DFT results

| crystal | space group | theory | remark | total magnetic moment per atom [Bohr magnetons per atom] |
|---|---|---|---|---|
| hexagonal B₂Hf | - | DFT (r2SCAN) | - | 0.0 |
| rhombohedral La₂MgNiO₆ | R3̄ | DFT (r2SCAN) | - | 0.0 |
| orthorhombic O₃PdSr₂ | Immm | DFT (r2SCAN) | - | 0.0 |
| tetragonal CaPd₆Sc | P4/mmm | DFT (r2SCAN) | - | 0.0 |
| double perovskite Ba₂MgO₆W | Fm3̄m | hybrid DFT (HSE06) | - | 0.0 |
| monoclinic C₈Hf₆RuSc₄ | P2/m | DFT (r2SCAN) | - | 0.0 |
| triclinic Be₈O₃₇Se₉Zn | P1 | hybrid DFT (HSE06) | - | 0.0 |
| La3Pd15Bi2 | P63/mmc | DFT (r2SCAN) | - | 0.0 |
| chalcopyrite BCuSe₂ | I4̄2d | hybrid DFT (HSE06) | - | 0.0 |
| tetragonal SbScSr | P4/nmm | r²SCAN+rVV10 | - | 0.6 |
| orthorhombic CdLi₂O₄Si | Pmn2₁ | DFT (r2SCAN) | - | 0.0 |
| trigonal Mg₆NTi₂ | P3̄m1 | DFT (r2SCAN) | - | 0.0 |
| orthorhombic BiCs₅O₃W | Cmc2₁ | r²SCAN+rVV10 | the magnetic order is undecided | 0.1 |
| monoclinic CdF₂H₆N₂ | C2/m | r²SCAN+D4 | - | 0.0 |
| GaSbO3 | Pnma | HSE06+D3 | - | 0.0 |
| monoclinic N₂NiO₆ | P2₁/c | r²SCAN+U+rVV10 | - | 0.0 |
| orthorhombic FGeORb | Pna2₁ | hybrid DFT (HSE06) | - | 0.0 |
| tetragonal Ge₃Sc₄Ta | I4/mcm | DFT-PBEsol | - | 0.0 |
| monoclinic Cu₃Ga₂IrO₆ | C2/m | r²SCAN+U | - | 0.0 |
| tetragonal Ba₃CoO₅ | P4/ncc | r²SCAN+rVV10 | - | 0.0 |
| tetragonal Co₃Fe₁₃ | P4/mmm | DFT (r2SCAN) | - | 2.5 |
| cubic BaHg₃Te₅Zn | P2₁3 | r²SCAN+rVV10 | - | 0.0 |
| IrB2H | P2/c | DFT (r2SCAN) | - | 0.0 |
| In2HfTe4 | P-3m1 | r²SCAN+rVV10 | - | 0.0 |